{"formula": "2H-MoS2", "sg": "P63/mmc", "case": "C on S's site next to interstitial H, 2H polytype, at the measured lattice, charge -1, atom: Mo with 1 C at 2.11 Å and 5 S at 2.40 to 2.41 Å, 2.1 Å from the defect", "xc": "HSE06 ΔSCF on r2SCAN geometries", "remark": "such values missed their lab check, which had only other elements", "Mo 3d core-level shift relative to the perfect crystal [eV]": -0.67}